* ordered Zr0.5Ti0.5Si2 (Amm2), +1% biaxial strain in the (001) plane, other dimensions held: DFT-PBEsol density of states within about 0.2 eV of the Fermi level 0.247 states/eV per atom